First-principles data

Q: What does r2SCAN+rVV10 give for Na2S(111) [Fm-3m]/AgGaS2(110) [I-42d]?
A: The work of separation is 0.445 J m-2, the shortest film–substrate distance is 2.30 Å and the interfacial dipole shift is -2.52 eV.

Q: What does r2SCAN+rVV10 give for PbSb2O6(10-12) [P-31m]/SrTiO3(100) [Pm-3m]?
A: The work of separation is 1.47 J m-2, the shortest film–substrate distance is 1.92 Å and the interfacial dipole shift is 0.408 eV.

Q: What does r2SCAN+rVV10 with HSE06 band edges give for 1L-GeSe in contact with TaS2 (remark: this method failed a lab check: a barrier's change between two contacts, against spectra)?
A: The barrier height ΦBn is 1.85 eV and the barrier height ΦBp is 0.0233 eV.

Task: estimate the r2SCAN+rVV10 with HSE06 band edges result for BaHCl(001) [P4/nmm]/BaHBr(001) [P4/nmm], lattice match 2.
Answer: valence band offset of BaHCl with respect to BaHBr 0.303 eV and conduction band offset of BaHCl with respect to BaHBr 0.657 eV

Q: What does r2SCAN+rVV10 with HSE06 band edges give for RbLuO2(0001) [R-3m]/RbYS2(0001) [R-3m], lattice match 2?
A: The valence band offset of RbLuO2 with respect to RbYS2 is -0.200 eV and the conduction band offset of RbLuO2 with respect to RbYS2 is 1.75 eV.

Q: What does r²SCAN give for Ti3Zn (Pm-3m)?
A: The maximum local magnetic moment is 0.61 Bohr magnetons, the net magnetization is 0.00 T, the absolute DOS spin polarization at EF is 0.00 % and the energetic preference for ferromagnetism over the lowest-lying alternative ordering is -14 meV per magnetic atom.

Q: What does r²SCAN give for Nb2PS (Imm2)?
A: The ΔHf is -1.13 eV per atom.

Task: estimate the HSE06+SOC result for the InAs–In0.6875Al0.3125As heterointerface, coherently strained to (001)-oriented AlSb.
Answer: conduction band offset of In0.6875Al0.3125As with respect to InAs 0.379 eV, valence band offset of InAs with respect to In0.6875Al0.3125As 0.0365 eV, theoretical energy gap of InAs 0.175 eV and theoretical energy gap of In0.6875Al0.3125As 0.591 eV

Task: estimate the r2SCAN+rVV10 with HSE06 band edges result for YOF(0001) [R-3m]/ZrSe2(0001) [P-3m1].
Answer: valence band offset of YOF with respect to ZrSe2 -1.25 eV and conduction band offset of YOF with respect to ZrSe2 4.56 eV

Q: What does r2SCAN+rVV10 give for F-43m CdS(110) on I4/mcm SrS2(112)?
A: The work of separation is 0.989 J m-2, the shortest film–substrate distance is 2.63 Å and the interfacial dipole shift is 1.40 eV.

Task: estimate the r2SCAN+rVV10 with HSE06 band edges result for P63/mmc Ti2GaN(0001) on P63mc AlN(0001)A, fit 2 (remark: this method failed a lab check: a barrier's change between two metals on one substrate).
Answer: barrier height ΦBn 2.61 eV and barrier height ΦBp 3.03 eV

Task: estimate the r2SCAN+rVV10 with HSE06 band edges result for Sr3V2O8(0001) [R-3m]/AlInP2(100) [P-4m2] [zincblende (110)].
Answer: valence band offset of Sr3V2O8 with respect to AlInP2 -2.44 eV and conduction band offset of Sr3V2O8 with respect to AlInP2 0.605 eV